Calculated properties

ErLuNi (Pnma), (210) surface, no spin by DFT (r2SCAN) → surface energy per unit area 1.28 J/m2
trigonal Li2BaSrSb2 (P-3m1, #164), (01-11) surface by DFT (r2SCAN) (remark: may be polar) → surface energy per unit area 0.75 J/m2
hexagonal Ti2AuC (P63/mmc, #194), (10-10) surface by DFT (r2SCAN) → surface energy per unit area 1.72 J/m2
rhombohedral BaBeO2 (R-3c, #167), (0001) surface by DFT (r2SCAN) → surface energy per unit area 0.68 J/m2
hexagonal Cu3Sb (tricopper antimonide) (P63/mmc, #194), (10-10) surface by r²SCAN+rVV10 → surface energy per unit area 0.82 J/m2
tetragonal BaSr3Te2Se2 (P4/nmm, #129), (110) surface by DFT (r2SCAN) → surface energy per unit area 0.33 J/m2
rhombohedral GaAl3Ge2SbAs3 (R3m, #160), (11-23) surface by DFT (r2SCAN) → surface energy per unit area 0.84 J/m2
orthorhombic Ca3TeSeS (Imm2, #44), (103) surface by DFT (r2SCAN) → surface energy per unit area 0.40 J/m2